DFT results

According to r2SCAN+SOC, electrons in the conduction band of Cd1 Ga4 S1 Sb4 [R3m] (remark: The undoped crystal's own electrons and holes change the coefficient by 10 μV/K or more up to 10¹⁸ per cm³ at 600 K and up to 10¹⁹ at 900 K, and the second set's often at heavier doping and lower temperature too. Those values hang on the gap, and on giving electrons and holes the same relaxation time. r2SCAN usually makes a gap too narrow. HSE06 gives these bands a gap of 0.55 eV) has a Seebeck coefficient (1e+18 cm⁻³ doping, 300 K) of -143 uV/K, a Seebeck coefficient (1e+19 cm⁻³ doping, 300 K) of -60 uV/K and a Seebeck coefficient (1e+20 cm⁻³ doping, 300 K) of -50 uV/K.

According to HSE06+SOC, p-type carriers in Bi2 Ni1 Ru1 Zr2 [I4̄2d] has a Seebeck coefficient (1e+18 cm⁻³ doping, 300 K) of 460 uV/K, a Seebeck coefficient (1e+19 cm⁻³ doping, 300 K) of 274 uV/K, a Seebeck coefficient (1e+20 cm⁻³ doping, 300 K) of 130 uV/K and a Seebeck coefficient (1e+21 cm⁻³ doping, 300 K) of 65 uV/K.